{"compound": "bare W(110)", "system": "reaction MoF6 → MoF6* (between the inhibitors) at a full inhibitor layer of acetylacetone (enol) (bound by Hacac → C5H7O2* + ½ H2; 2.7 per nm²), 1.48 nm² cell", "method": "rev-vdW-DF2//r2SCAN+rVV10", "remark": "not checked against measurements; the inhibitors move aside, over an unknown barrier; the top may be a constrained point on the way into the layer", "energy of the transition state with respect to the separated reactants [eV]": -0.26}
{"compound": "gas-phase dissociative ionization e⁻ + BMe2(OH2) → BMe(OH2) + CH3⁺ + 2 e⁻", "method": "r2SCAN-D4//ωB97X-D3(BJ)", "remark": "not checked against measurements; a ligand is only loosely held, with no true bond", "0 K thermochemical threshold energy [eV]": 13.61}
{"compound": "a Si dangling bond (backed by two C and one N) near the interface of nitrided SiO2 on 4H-SiC(11-20)", "system": "0.6 Å into the 4H-SiC from interface 1, total charge 0, reaction: Si• + H2O → Si-OH + H", "method": "r2SCAN + harmonic transition-state theory", "remark": "one path at one site in one model; an end point may not be fully relaxed; more than one step, with one saddle converged; only H's modes are counted; no tunnelling; not checked against measurements", "k_f,H/k_f,D at 125 °C": 5.5, "k_f,H/k_f,D at 400 °C": 2.8}
{"compound": "β-Si3N4(0001) with 6.0 NH2 and 6.0 NH per nm²", "system": "band of the symmetric N-H stretch of hydrogen-bonded NH2 bonded to Si (the higher in wavenumber of 2 such; 2 modes per cell) at the reacting site after the step N-MoF5* + NH3 → N-MoF4(NH2)* + HF (earlier: MoF6 binds at N-H and loses F as HF; one surface proton had also moved), 1.5 nm² cell", "method": "PBEsol", "remark": "not checked against measurements; the product may have lower forms; rough, from few k-points", "IR intensity per cell summed over both in-plane directions [km/mol]": 280}